Computed values

At the r2SCAN meta-GGA level, an ordered YAs0.5Sb0.5(11-20) slab [P63/mmc, hexagonal] (6.2 Å film) shows a surface formation energy of 1.24 J m⁻².